Within EV93, a Re-on-Ge substitution (ReGe) in cristobalite-like germanium(IV) selenide (space group I-42d) (1/10 substitution) is found to have a total spin moment per cell of 0.994 μ_B and a largest atomic spin magnetic moment of 0.585 μ_B.
Within mTASK, an As-on-O substitution (AsO) (next to 2 Ti) in orthorhombic barium metatitanate (1/24 substitution) is found to have a total spin moment per cell of 1 μ_B and a largest atomic spin magnetic moment of 0.410 μ_B.
Within HSE12s, a Fe-on-Al substitution (FeAl) in L10 manganese aluminum (1/16 substitution) (remark: doubtful) is found to have a total spin moment per cell of 62 μ_B.
A neutral missing B atom (VB) (3-fold site) in CaB2S4 (space group Cc) (periodic cell with 42 atoms) was studied in r²SCAN+D4, where its total spin moment per cell equals 1 μ_B.